Simulation summary

[r2SCAN] low-density a-InGaZnO4 (ρ = 5.24 g/cm³), In atom (bonded to 5 O; 3.71 Å from the defect) at an O vacancy holding one H (charge +1; as H on metal; the missing O was bonded to 1 Ga and 2 Zn; nearest metals Ga at 1.9 Å, Zn at 2.1 Å, Zn at 2.2 Å, Zn at 3.0 Å and Ga at 3.0 Å) (remark: such values missed their lab check, which had only other elements; a learned potential made the glass; includes a lasting rearrangement of the glass): QCC C_Q for In-115 = 140 MHz, asymmetry η_Q of the quadrupole coupling tensor = 0.67